Calculated properties

[BLYP] ilmenite-type ZnSnO3 (R-3): volume = 12.5 Å³/atom
[r2SCAN] Ru4SiGe (Pmc21): volume = 13.4 Å³/atom
[MACE-MPA-0 (machine-learned potential)] CoNi3TaGe (P3m1): volume = 12.4 Å³/atom
[r2SCAN] MgZn2InGaO6 (Pm), (001)-plane biaxial strain: +1.5%: volume = 12.1 Å³/atom
[r²SCAN+D3(BJ)] C8H6I2N2 (Pca21): volume = 13.2 Å³/atom
[HSE06+D3] alpha-N (Pa-3), at 1.5 GPa (remark: doubtful: the pseudopotential, basis or grid may have caused an error): volume = 17.6 Å³/atom
[PBEsol] HfNbTaTiC4 (P-1), (100)-plane biaxial strain: -1.6%: volume = 10.8 Å³/atom
[PET-OMat-S (machine-learned potential)] Rh5Pt (P-62m): volume = 14.4 Å³/atom